Computed values

When a 2D form of Mo2 S1 Se1 Te2 is calculated with LDA, the calculated widest gap near the Fermi level is 1.326 eV and the calculated gap between filled and empty levels is 1.326 eV.

When Zr substituting for W in TaWGeSi3 in P4mm (1 in 4) is calculated with HSE06, the density of states within about 0.4 eV of the Fermi level is 0.218 states/eV per atom.

We ran r2SCAN on a neutral P vacancy in B1 P2 Ti6 in P-62m, no. 189 (supercell of 27 atoms) and found that its density of states within about 0.4 eV of the Fermi level is 0.591 states/eV per atom.

When Ge3 Si4 Sn5 in P3m1, no. 156 is calculated with MACE-MPA-0 (machine-learned potential), the shear modulus (Hill average) is 23.13 GPa, the Young's modulus (Hill average) is 60.94 GPa, the elastic constant C11 is 82.19 GPa, the elastic constant C12 is 43.41 GPa, the elastic constant C13 is 34.59 GPa and the elastic constant C33 is 113.1 GPa.

When the (10-11) surface of Hf2S in P63/mmc (5.6 Å film) is calculated with r2SCAN, the surface energy is 2.03 J/m².

We ran HSE06 on a neutral Ga-on-P antisite (site 3 of 3) in Ga8NP7 in R3 (32-atom cell, from the pure elements) and found that its formation energy is 1.42 eV.

We ran HISS+SOC on the (010) surface of CaZnTeO5 in C2/c (9.2 Å film) and found that its electron affinity is 3.54 eV.

When a neutral Ge self-interstitial in Au1 Cu2 Ge1 Te4 in I-42m, no. 121 (32 atoms per supercell, pure elements as reference) is calculated with HSE06 (remark: doubtful: it includes the strain energy of another functional's geometry), the formation energy is 0.37 eV.

We ran r2SCAN on Al1 Ga2 N3 in P31m, no. 157 and found that its lattice constant a is 5.466 Å and its lattice constant c is 5.124 Å.

When an Y-on-Nb substitution in B-Nb2O5 (substituted fraction x = 1/8) is calculated with HSE06 (remark: doubtful), the calculated widest gap near the Fermi level is 1.628 eV. Measurements on undoped Nb2O5 (phase not stated) find a band gap of 3.48 eV.

When the (010) surface of Hf1 O8 Si1 Sn2 in Immm, no. 71 (9.8-Å-thick slab) is calculated with PBEsol, the electron affinity is 5.60 eV.

When a neutral Co vacancy in Ba2 Co1 S6 U1 in Fm-3m, no. 225 (40 atoms per supercell, pure elements as reference) is calculated with PBEsol, the formation energy is 1.08 eV.

When Co5 Cu2 in P3m1, no. 156 is calculated with r2SCAN, the density of states within about 0.4 eV of the Fermi level is 0.669 states/eV per atom, the spin polarisation near the Fermi level is -59.49 % and the largest spin moment on one atom is 1.892 μB.

When the (10-10) surface of PtAs in P63/mmc (13.4 Å film) is calculated with HISS, the density of states within about 0.2 eV of the Fermi level is 0.383 states/eV per atom.

When As1 Ba4 Bi2 H4 Mg4 Sb1 in Pm, no. 6 is calculated with PBEsol, the volume is 24.3 Å³ per atom.

When the (110) surface of Ag1 La2 Sr1 in P4mm, no. 99 (5.3-Å-thick slab) is calculated with r2SCAN, the mean distance to the nearest neighbour is 3.142 Å, the distance between the film's outermost nuclei is 3.112 Å and the shortest distance between two atoms is 3.010 Å.

When a neutral Sn antisite on the Nb site (14-fold site) in Nb4 Sn3 in I4/mmm, no. 139 (supercell of 35 atoms) is calculated with r2SCAN, the mean outward shift of the defect site's first shell of neighbours is 0.054 Å and the largest shift of a host atom is 0.170 Å.

We ran HLE17 on the (110) surface of Cs2 H6 Na1 Sc1 in Fm-3m, no. 225 (12.5-Å-thick slab) and found that its ionization energy is 6.20 eV.

We ran LDA on Ca1 Se4 Y2 in Imma, no. 74 and found that its electron effective mass is 0.38 electron masses.

We ran PBEsol+D3(BJ) on a neutral Ga vacancy (site 2 of 5) in Ga8AsSb7 in Amm2 (32-atom cell, from the pure elements) (remark: doubtful: it includes the strain energy of another functional's geometry) and found that its formation energy is 2.09 eV.

We ran r2SCAN on Cu5 Pt7 in Pmm2, no. 25 and found that its lattice constant a is 2.724 Å, its lattice constant b is 8.097 Å and its lattice constant c is 7.534 Å.

We ran r²SCAN-L on Hf3 Si2 in P4/mbm, no. 127 and found that its density of states within about 0.4 eV of the Fermi level is 0.645 states/eV per atom.

We ran r²SCAN+D3(BJ) on Pt1 Se1 in R-3m, no. 166 and found that its density of states within about 0.4 eV of the Fermi level is 0.493 states/eV per atom.

When a film with its surfaces parallel to the (101) planes of Bi2 Si1 Ti4 (with a thickness of about 9 Å, orientation given in the ordered crystal's own axes) is calculated with HSEsol, the calculated band gap is 0.00 eV.

We ran r2SCAN on the (11-20) surface of C4 Mo1 Nb2 W1 in P3m1, no. 156 (4.4-Å-thick slab) and found that its density of states within about 0.2 eV of the Fermi level is 0.559 states/eV per atom.

We ran PBEsol on the (11-20) surface of Cd1 Pb4 S1 Te4 in R-3m, no. 166 (8.8-Å-thick slab) and found that its surface energy is 0.27 J/m².

We ran PET-OMAD-S (machine-learned potential) on Nb5 Ta1 Ti1 V5 in P2/m, no. 10 and found that its shear modulus (Hill average) is 22.05 GPa, its Young's modulus (Hill average) is 63.07 GPa, its highest zone-centre vibration of the computed cell is 254.7 cm⁻¹, its Poisson's ratio (Hill average) is 0.430, its longitudinal speed of sound in a polycrystal is 4.620 km/s and its transverse speed of sound in a polycrystal is 1.620 km/s.

When a film with its surfaces parallel to the (001) planes of Cu3 O8 V2 (approximately 12 Å thick, with S on the outermost O sites) is calculated with HSE06 (remark: doubtful), the largest spin moment on one atom is 0.960 μB.

When the (100) surface of Ca2 Mg1 Pt2 in Immm, no. 71 (8.6-Å-thick slab) is calculated with r2SCAN (remark: doubtful), the density of states within about 0.2 eV of the Fermi level is 0.420 states/eV per atom.

When the (110) surface of Cu4 Pt5 W1 in P4/mmm, no. 123 (3.9-Å-thick slab) is calculated with HISS, the work function is 5.08 eV.

When the (010) surface of CeCoC2 in Cc (7.8 Å film) is calculated with r2SCAN, the density of states within about 0.2 eV of the Fermi level is 1.173 states/eV per atom.

When a Ta-on-Te substitution (3-fold site) in Ga2 Te5 in I4/m, no. 87 (substituted fraction x = 1/20) is calculated with LDA (remark: doubtful), the net spin moment of the cell is 0.403 μB and the largest spin moment on one atom is 0.156 μB.